triclinic Se$_3$S$_5$ in #1 was studied in HSE03 (remark: doubtful: it includes the strain energy of another functional's geometry), where its mixing energy relative to Se and S in the C2221 structure equals 26.43 meV/atom.